gaseous Co(OAc)3⁺, doublet, cation of: tris(acetato)cobalt by B2GP-PLYP-D3(BJ)//ωB97X-D3(BJ) (remark: spin-contaminated) -> electronic energy of the quartet relative to the doublet 0.81 eV
gaseous FeCpEt(CO)2⁻, doublet, anion of: dicarbonyl(cyclopentadienyl)(ethyl)iron by B2GP-PLYP-D3(BJ)//ωB97X-D3(BJ) (remark: spin-contaminated) -> electronic energy of the quartet relative to the doublet 0.91 eV